First-principles data

LAK on r2SCAN geometries run on underdense amorphous InGaZnO₄ of density 5.53 g/cm³, Zn atom (bonded to 4 O; to 5 O without the defect; 3.73 Å from the defect) at an O vacancy with one H 2.5 Å away (charge -1; as H on metal; the missing O was bonded to 4 In; the metals nearest to the vacant site are In at 1.9 Å, In at 2.0 Å, In at 2.5 Å, In at 2.7 Å and Ga at 3.6 Å) (remark: such values missed their lab check; a learned potential made the glass; metals trap two of the electrons, and in HSE06 such forms are almost never as stable as charge +1; includes a lasting rearrangement of the glass) finished: ⁶⁷Zn quadrupole coupling constant (C_Q) = 13.2 MHz
detailed balance with unit sticking on r2SCAN+rVV10//rev-vdW-DF2 run on Al(dmap)I2 adsorbed on Al/Cu-terminated η2-CuAl(001) (axes b < c < a), dmap: 1-dimethylamino-2-propoxide (remark: the same calculation in rev-vdW-DF2 missed its lab check on binding energies; some starts fell apart, so it may be short-lived) finished: log10(k_d/s⁻¹) for desorption at 200 °C = -7.7, log10(k_d/s⁻¹) for desorption at 300 °C = -3.0, log10(k_d/s⁻¹) for desorption at 400 °C = 0.2
r2SCAN+rVV10 run on cluster of 2 aluminum atoms on a silanized, (101)-oriented α-cristobalite SiO₂ substrate with 2.4 trimethylsilyloxy and 2.4 OH groups per square nanometre, before reaction with the surface (remark: this method missed its lab check; may include a change of the surface itself; an atom lies within the surface; the flat form isn't level) finished: energy of the non-flat (heaped or upright) geometry referenced to the flat-lying geometry = -0.20 eV
HSE run on monoclinic ZrO2 (P21/c), Ga on Zr's site next to Hf on Zr's site, charge 0, spin 1/2, about C1 symmetry, nucleus: O with 3 Zr at 2.03 to 2.18 Å, 2.93 Å from the atom with the most spin (remark: a lower, rearranged state exists) finished: p-projected spin magnetization within the atom's PAW sphere = 0.022 electrons
r2SCAN+rVV10 run on Si(001) 2x1 (rest of the surface covered with Cl), reaction SnCl2(g) → SnCl2* (addition to dangling bonds; the Sn atom bridges the two sites) at the two atoms of one dimer (bare Ge and bare Ge), calculated in a cell of 2.36 square nanometers (remark: this method missed its lab check on barriers; no saddle was found; the barrier from the intact adsorbed state is unknown) finished: forward barrier relative to the initial state of the path = 0.00 eV
G0W0@ωB97X-D3(BJ)//ωB97X-D3(BJ) run on gaseous Sn(CH2SiMe3)Cl3, name: trichloro(trimethylsilylmethyl)tin (remark: not checked against measurements) finished: binding energy of occupied level 14 counted down from the HOMO, degenerate levels counted once = 22.4 eV, binding energy of occupied level 15 counted down from the HOMO, degenerate levels counted once = 23.5 eV, binding energy of occupied level 16 counted down from the HOMO, degenerate levels counted once = 24.6 eV, binding energy of occupied level 17 counted down from the HOMO, degenerate levels counted once = 25.4 eV
PBEsol on HSE06 geometries run on baddeleyite-type HfO₂, Nb_Hf-V_O pair, charge 0, spin 1/2, on the O site with 4 Hf at a mean 2.20 Å, about C1 symmetry, nucleus: Hf with 6 O at 2.06 to 2.19 Å, 3.35 Å from the atom with the most spin (remark: hardly checked against measurements for such a metal; the isotropic part lacks core polarization) finished: isotropic hyperfine coupling constant of ¹⁷⁷Hf = -14.0 MHz, axial part (A∥ − A_iso)/2 of the ¹⁷⁷Hf hyperfine tensor = -1.28 MHz
harmonic transition-state theory on optB88-vdW//rev-vdW-DF2 run on reaction Rh(EtCp)(chd)* → Rh(cyclo[C(CHCH3)CHCHCHCH])(chd)* + H* on Rh(111) precovered with 1.3 (EtCp) per nm², 1.57 nm² cell, chd: 1,3-cyclohexadiene (remark: the same calculation in rev-vdW-DF2 missed its lab check on clean surfaces' barriers; may be too fast, as any rise to the separated fragments isn't counted) finished: lg(k_fwd/s⁻¹) at 200 °C = 8.6, lg(k_fwd/s⁻¹) at 300 °C = 9.4, lg(k_fwd/s⁻¹) at 400 °C = 9.9